Calculated properties

| Formula | Symmetry | Functional | Remark | Hole mass (harmonic mean over directions) [m_e] | Largest spin moment on one atom [μB] |
|---|---|---|---|---|---|
| CrCdAlF6 | P312 | PBEsol | doubtful: it relaxed to a cell whose proportions differ from the given one's by over 8% | 1.038 | 2.749 |